HSE06 predicts that the tin niobium oxide SnNb2O6 (C2/c, No. 15) (-3% (001) biaxial strain) has a calculated smallest direct gap of 2.495 eV.

r²SCAN gives BaScGeF (P4/nmm) (-1% biaxial strain in the (110) plane) a calculated smallest direct gap of 0.930 eV.

B3LYP+SOC predicts that the beryllium mercury zinc sulfide BeHgZn2S4 (I-42m, No. 121) has a calculated smallest direct gap of 2.957 eV.

LDA predicts that the scandium aluminum nitride ScAlN2 (P4/nmm, No. 129) (at a pressure of 3 GPa) (remark: doubtful: the gap is so narrow that the bands may be crossed or inverted) has a calculated smallest direct gap of 0.126 eV.

HSE06 predicts that the lanthanum lead tin oxide La2PbSnO6 (R-3, No. 148) has a calculated smallest direct gap of 4.014 eV.

PBEsol predicts that the barium aluminum tantalum oxide Ba2AlTaO6 (Fm-3m, No. 225) (at a pressure of 10 GPa) has a calculated smallest direct gap of 3.663 eV.

HSE06 predicts that B5PAs2Sb2 (Imm2, No. 44) has a calculated smallest direct gap of 1.631 eV.

TPSSh gives the cesium lead oxide Cs2PbO3 (Cmc2_1, No. 36) a calculated smallest direct gap of 2.627 eV.